Sc5TiIn6 [Immm], (001) surface, 6.6 Å film / hybrid DFT (HSE06) / work function Φ: 3.82 eV
Mg₅Pt₂ [C2/c], (001) facet, film thickness 11.2 Å / mTASK / work function Φ: 3.45 eV
Cr₄Ru [I4/m], (100) facet, film thickness 9.6 Å / DFT (r2SCAN) / work function Φ: 4.30 eV
Pt₅W [Cmmm], (100) facet, film thickness 3.9 Å / r²SCAN+SOC / work function Φ: 5.43 eV
Al₂Ni₂Sc [P4/nmm], (100) facet, film thickness 7.6 Å / r²SCAN-L / work function Φ: 4.15 eV
CCrMoN [P3m1], (112̄0) facet, film thickness 4.2 Å / BEEF-vdW / work function Φ: 4.43 eV
Ge₃PtSr [I4mm], (100) facet, film thickness 6.7 Å / DFT (PBEsol) / work function Φ: 4.00 eV
Al₄Si [I4/m], (100) facet, film thickness 12.5 Å / DFT (PBEsol) / work function Φ: 4.20 eV
NaRhS₂ [P3̄m1], (112̄0) facet, film thickness 5.4 Å / mTASK / work function Φ: 4.21 eV
CuMg₅, film with its surfaces parallel to the (101̄0) planes, film thickness ca. 9 Å, Miller–Bravais indices {11-20} in the underlying hexagonal lattice / hybrid DFT (HSE06) / work function Φ: 3.50 eV
GaRhSb [F4̄3m], (110) facet, film thickness 4.3 Å / DFT (r2SCAN) / work function Φ: 4.40 eV
Rh₃Ru [P4/mmm], (110) facet, film thickness 3.8 Å / DFT (r2SCAN) / work function Φ: 5.10 eV